{"compound": "Ba5Ge2Bi", "space_group": "I4/mcm", "system": "neutral germanium vacancy defect (v_Ge), 32-atom supercell", "method": "DFT (r2SCAN)", "electronic density of states near the Fermi level (within about 0.4 eV) [states/eV per atom]": 0.539}
{"compound": "Au5Ag3In6Sn2", "space_group": "Pmm2", "system": "neutral indium-on-silver antisite (In_Ag) (site 3 of 3), 32-atom supercell", "method": "DFT (r2SCAN)", "electronic density of states near the Fermi level (within about 0.4 eV) [states/eV per atom]": 0.297}
{"compound": "MnSbTe", "space_group": "P21/c", "method": "DFT-PBEsol", "electronic density of states near the Fermi level (within about 0.4 eV) [states/eV per atom]": 0.651, "degree of spin polarisation around E_F [%]": -56.53, "max. atomic spin moment m_s [μB]": 1.633}
{"compound": "FeNi7", "space_group": "P4/mmm", "system": "neutral Fe-on-Ni antisite (site 3 of 3), 32-atom cell", "method": "r2SCAN+rVV10", "electronic density of states near the Fermi level (within about 0.4 eV) [states/eV per atom]": 0.860, "degree of spin polarisation around E_F [%]": -67.18, "total spin magnetic moment of the cell [μB]": 34.36, "max. atomic spin moment m_s [μB]": 3.168}
{"compound": "Ti2Cu3Al3", "space_group": "Pmmm", "system": "aluminum-site tin (Sn_Al) (site 2 of 3), sublattice concentration 1/12", "method": "DFT-PBEsol", "electronic density of states near the Fermi level (within about 0.4 eV) [states/eV per atom]": 0.686}
{"compound": "Fe2CoGe", "space_group": "F-43m", "system": "cobalt-site nickel (Ni_Co), sublattice concentration 1/8", "method": "DFT (r2SCAN)", "electronic density of states near the Fermi level (within about 0.4 eV) [states/eV per atom]": 0.581, "degree of spin polarisation around E_F [%]": -27.44, "total spin magnetic moment of the cell [μB]": 45.42, "max. atomic spin moment m_s [μB]": 2.863}
{"compound": "Pd5Se8", "space_group": "I-4m2", "system": "neutral selenium vacancy defect (v_Se) (3-fold site), 26-atom supercell", "method": "DFT (LDA)", "electronic density of states near the Fermi level (within about 0.4 eV) [states/eV per atom]": 0.471}
{"compound": "ScPt7", "space_group": "Fm-3m", "system": "neutral Sc vacancy, 32-atom cell", "method": "r2SCAN+D3(BJ)", "electronic density of states near the Fermi level (within about 0.4 eV) [states/eV per atom]": 0.951}